Computed values

MACE-MPA-0+D3(BJ) (machine-learned potential) predicts that ISbSe (P6₃mc) has a shear modulus (Hill average) of 10.52 GPa, a Young's modulus (Hill average) of 27.34 GPa, an elastic constant C11 of 43.06 GPa, an elastic constant C12 of 20.12 GPa, an elastic constant C13 of 11.33 GPa and an elastic constant C33 of 35.26 GPa.